Calculations on C2H5* → C2H4* + H* on Ni/Si-terminated NiSi(111) with rev-vdW-DF2 (remark: not checked against measurements) yield a reaction energy relative to isolated adsorbed species, without coadsorbate interactions of -0.17 eV.
Calculations on the reaction Cl* + H* → HCl(g) (recombinative desorption) at an adatom and the nearest rest atom (Ge-Cl and Ge-H) on otherwise clean Si(111)-2×2 with adatoms (cell cross-section 1.54 nm² parallel to the surface) with HSE06-D3(BJ)//r2SCAN+rVV10 (remark: not checked against measurements) yield a reaction energy to the separated products of 1.71 eV.
Calculations on the reaction HCO* → CO* + H* on Si-terminated PtSi(011) (axes b < a < c) with optB88-vdW//rev-vdW-DF2 (remark: not checked against measurements) yield a reaction energy relative to isolated adsorbed species, without coadsorbate interactions of -0.05 eV.
With RPBE//rev-vdW-DF2, we obtain for δ-Ni2Si(100) (axes b < a < c), Ni-terminated: cyclo[C(CH2)CHCHCHCH]* → cyclo[C(CH)CHCHCHCH]* + H* (remark: not checked against measurements) a reaction energy relative to isolated adsorbed species, without coadsorbate interactions of 0.65 eV.
With RPBE//rev-vdW-DF2, we obtain for the dissociation step *CCHCO → *CHC + *CO on the (10-15) facet of Ru (remark: not checked against measurements) a reaction energy relative to isolated adsorbed species, without coadsorbate interactions of -1.03 eV.
With ωB97M-V//r2SCAN+rVV10, we obtain for the reaction PH2(tBu) → C4H10P* + H* (by P-H scission, with the H going to the surface's O; PH2(tBu) = (tert-butyl)phosphine) on amorphous Al2O3 with 7.2 OH/nm² (cell footprint 1.11 nm²) (remark: not checked against measurements; one patch of a glass that a learned potential made; the slab has a lower form) a reaction energy to the adsorbed products, relative to the separated reactants of 0.19 eV.
With optB88-vdW//rev-vdW-DF2, we obtain for the reaction H2* + Cl* → HCl* + H* on Al/Rh-terminated RhAl(110) (remark: not checked against measurements) a reaction energy relative to isolated adsorbed species, without coadsorbate interactions of 1.00 eV.
With rev-vdW-DF2, we obtain for the dissociation step *Rh(CH2CHCH2)(CO) → *Rh(CO) + *CH2CHCH2 on the (211) facet of Rh (remark: this method puts whole depositions too far uphill) a reaction energy relative to isolated adsorbed species, without coadsorbate interactions of -0.14 eV.
With optB88-vdW//rev-vdW-DF2, we obtain for CH3N(CH3)CH2CN(CH)CH3* → CH3N(CH2)CH2CN(CH)CH3* + H* on Al/Co-terminated CoAl(110) (remark: not checked against measurements) a reaction energy relative to isolated adsorbed species, without coadsorbate interactions of -0.30 eV.
Calculations on the CH3CHC(O)CCHC* + O* → CH2CHC(O)CCHC* + OH* step on the (110) surface of Mo with r2SCAN+rVV10//rev-vdW-DF2 (remark: not checked against measurements) yield a reaction energy relative to isolated adsorbed species, without coadsorbate interactions of 0.46 eV.
With rev-vdW-DF2//r2SCAN+rVV10, we obtain for the reaction EtSH → SEt* + H* (by S-H scission, opening one of the surface's Si-O bonds; EtSH = ethanethiol) on amorphous SiO2 with 4.1 OH per nm² (1.45 nm² cell) (remark: not checked against measurements; one patch of a glass that a learned potential made; the slab has a lower form) a reaction energy to the adsorbed products, relative to the separated reactants of 0.04 eV.
Calculations on the SiClCH2CHCH2* → CH2CHCH2* + SiCl* reaction on silicon-terminated MnP-type RhSi(011) (axes b < a < c) with r2SCAN+rVV10//rev-vdW-DF2 (remark: not checked against measurements) yield a reaction energy relative to isolated adsorbed species, without coadsorbate interactions of 0.32 eV.
Calculations on cyclo[C(CHCH3)CHCHCHCH]_ads → cyclo[C(CHCH2)CHCHCHCH]_ads + H_ads at the Al/Ir-terminated IrAl(110) surface with RPBE//rev-vdW-DF2 (remark: not checked against measurements) yield a reaction energy relative to isolated adsorbed species, without coadsorbate interactions of -0.15 eV.
Calculations on the reaction CCN* → C2* + N* on Si-terminated tetragonal WSi2(112) with RPBE//rev-vdW-DF2 (remark: not checked against measurements) yield a reaction energy relative to isolated adsorbed species, without coadsorbate interactions of 0.60 eV.
Calculations on the reaction Si-OH + H2 → Si-H + H2O of one molecule with one Si-OH bond in amorphous SiO2 with one OH group to six Si (modelled as Si36O75H6) (mean over 3 typical bonds) with PBE0-D3(BJ) on r2SCAN+rVV10 geometries (remark: the same calculation in r2SCAN+rVV10 missed its lab check on reaction energies; the glass is a bond-switching model) yield an overall reaction energy from the separated molecule and glass to the reacted glass and gaseous by-product (negative if exothermic) of 1.04 eV.
Calculations on the etch step SF4(g) → F (on 1 Hf) + F (on 2 Hf) + SF2 (on 1 O) (SF4 breaking its S-F bond) on clean m-HfO2(001) (simulation cell with a 1.06 nm² cross-section parallel to the surface) with r2SCAN+rVV10 (remark: not checked against measurements; the surface is metastable, as it has a lower form) yield a product energy with respect to the separated reactants of -4.96 eV.
With optB88-vdW//r2SCAN+rVV10, we obtain for the reaction MoO2(acac)2 → MoO(acac)2* + O* (with further changes of bonds; MoO2(acac)2 = bis(acetylacetonato)dioxomolybdenum) on bare C54 TiSi2(001) surface (cell footprint 1.57 nm²) (remark: not checked against measurements; its electronic state is in doubt; other bonds change too; the slab has a lower form) a reaction energy to the adsorbed products, relative to the separated reactants of -5.99 eV.
Calculations on the reaction B-O + H2O → B-OH + H-O of one molecule with one B-O bond in borosilicate glass with four B to 15 Si (modelled as Si30B8O72) (lowest found in a search over such bonds) with r2SCAN on r2SCAN+rVV10 geometries (remark: the same calculation in r2SCAN+rVV10 missed its lab check on reaction energies; the glass is a bond-switching model) yield an energy of reaction from the separated gas molecule and glass, negative when energetically favored of -0.71 eV.
With rev-vdW-DF2, we obtain for CH2CNHC* → CH2CNC* + H* on Co/Si-terminated CoSi(100) (remark: not checked against measurements) a reaction energy relative to isolated adsorbed species, without coadsorbate interactions of -0.20 eV.
Calculations on the reaction TiCl4 → TiCl3* + Cl* at a full inhibitor layer of acetylacetone (enol) (bound by Hacac → C5H7O2* + ½ H2; 3.4 per nm²), less one molecule per cell, on bare (100) face of TiN (cell footprint 1.78 nm²) with r2SCAN+rVV10 (remark: not checked against measurements) yield a reaction energy to the adsorbed products, relative to the separated reactants of -3.50 eV.
With HSE06-D3(BJ)//r2SCAN+rVV10, we obtain for the reaction SiH3* → SiH2* + H* (decomposition of an adsorbed fragment; the group's H moves to a surface Ge atom that is bonded to its site, and its Si atom bonds to a surface Ge atom that is bonded to its site) at neighbouring atoms of two dimers in one row (Ge-SiH3 and Ge-H) on otherwise unpassivated Ge(001)-(2×1) (cell cross-section 2.56 nm² parallel to the surface) (remark: not checked against measurements) a reaction energy for forming the product at the most favorable site found of -0.14 eV.
With RPBE//rev-vdW-DF2, we obtain for SiCl2I2(ads) → SiCl2I(ads) + I(ads) on Si-terminated CoSi2(111) (remark: not checked against measurements) a reaction energy relative to isolated adsorbed species, without coadsorbate interactions of -0.94 eV.
With rev-vdW-DF2, we obtain for CH3C(O)O(a) → CH3CO(a) + O(a) on the Ir(111) facet (remark: not checked against measurements) a reaction energy relative to isolated adsorbed species, without coadsorbate interactions of 0.36 eV.
With rev-vdW-DF2, we obtain for the reaction cyclo[CH2CH2CHCHCH]* → CpH* + H* on Sc/Si-terminated ScSi(010) (axes c < a < b) (remark: not checked against measurements) a reaction energy relative to isolated adsorbed species, without coadsorbate interactions of 0.08 eV.
With rev-vdW-DF2, we obtain for the dissociation of SiI3CH3* into SiI2CH3* and I* on the Si-terminated TiSi(210) surface (lattice parameters b < c < a) (remark: not checked against measurements; an adsorbate has partly split) a reaction energy relative to isolated adsorbed species, without coadsorbate interactions of -0.86 eV.
With r2SCAN+rVV10//rev-vdW-DF2, we obtain for the reaction Mo(CH3NCH2)(N(CH3)2)* → Mo(N(CH3)2)* + CH3NCH2* on Si-terminated Mo3Si(110) (remark: this method puts whole depositions too far uphill) a reaction energy relative to isolated adsorbed species, without coadsorbate interactions of 0.63 eV.
Calculations on the conversion of H2O* + O* to 2 OH* on the Al-terminated Al3Ti(110) slab with optB88-vdW//rev-vdW-DF2 (remark: not checked against measurements) yield a reaction energy relative to isolated adsorbed species, without coadsorbate interactions of -0.19 eV.
Calculations on the reaction WCl5 → WCl5* (in which the surface's Si-N bond parts) on amorphous Si3N4 film surface with NH2 and NH site densities of 4.3 and 4.3 nm⁻², respectively (cell footprint 1.16 nm²) with optB88-vdW//r2SCAN+rVV10 (remark: not checked against measurements; its edge-sharing tetrahedra may be unusually reactive; one patch of a glass that a learned potential made; the slab has a lower form) yield a reaction energy to the adsorbed products, relative to the separated reactants of -1.67 eV.
Calculations on the NH3* + F* → NH2* + HF* step on the (111) surface of Cu with optB88-vdW//rev-vdW-DF2 (remark: not checked against measurements) yield a reaction energy relative to isolated adsorbed species, without coadsorbate interactions of 0.82 eV.
Calculations on AlH3F* dissociation to AlH2F* + H* on the (110) face of the γ phase of TiAl, Al-terminated with rev-vdW-DF2 (remark: this method puts whole depositions too far uphill; a bond is so stretched that an adsorbate may be little more than its pieces) yield a reaction energy relative to isolated adsorbed species, without coadsorbate interactions of -0.17 eV.
With r2SCAN+rVV10, we obtain for the reaction [C4H12NSi]* + MoCp2H2 → H* + [C4H12NSi]MoH(C5H5)2* (MoCp2H2 = bis(cyclopentadienyl)dihydridomolybdenum) at a full inhibitor layer of bis(dimethylamino)dimethylsilane (bound by SiMe2(NMe2)2 → SiC4H12N* + C2H6N*; 1.3 per nm²) on bare W(110) (1.48 nm² cell) (remark: not checked against measurements; other bonds change too) a reaction energy to the adsorbed products, relative to the separated reactants of -0.30 eV.
With rev-vdW-DF2//r2SCAN+rVV10, we obtain for the reaction C (adatom) + Si (top layer) → C (top layer) + Si (adatom) (an adatom's exchange into the top layer) on clean Si(001)-2x1 with its in-plane lattice constant changed by −1.5% (cell cross-section 2.29 nm² parallel to the surface) (remark: not checked against measurements) a Δ_rE of -0.54 eV.